Task: estimate the DFT-r2SCAN result for CdMgSSe(11$\bar{2}$0) surface (space group P3m1) (6.3 Å thick film) (remark: doubtful: it includes the strain energy of another functional's geometry).
Answer: E$_{surf}$ 0.49 J m⁻²

Task: estimate the vdW-DF-cx result for CSTiZr(11$\bar{2}$0) surface (space group R3m) (8.4 Å thick film).
Answer: mean density of states in a window of roughly ±0.2 eV centred on E$_F$ 0.514 states/eV per atom